First-principles data

* NiCrP (Pnma, orthorhombic): DFT (r2SCAN) magnetic moment on the chromium atom 2.83 μ_B, magnetic moment on the nickel atom 0.07 μ_B, magnetic moment on the phosphorus atom -0.12 μ_B
* K4AtO6 (R-3c): DFT (r2SCAN) magnetic moment on the oxygen atom 0.16 μ_B
* ZrCeNaS4 (Imma, orthorhombic): r²SCAN+rVV10 magnetic moment on the cerium atom 0.95 μ_B
* AlBa2Ge (Amm2, orthorhombic): DFT (r2SCAN) magnetic moment on the aluminum atom 0.10 μ_B
* CoFe2 (Cmmm, orthorhombic): DFT (r2SCAN) magnetic moment on the cobalt atom 1.91 μ_B
* KGdS2O8 (P-1, triclinic): DFT (r2SCAN) magnetic moment on the gadolinium atom 6.88 μ_B
* AmLi3Br6 (C2, monoclinic): r²SCAN+rVV10 magnetic moment on the americium atom 5.85 μ_B
* Mn6Bi4O19 (I23, cubic): r²SCAN+U magnetic moment on the manganese atom 2.58 μ_B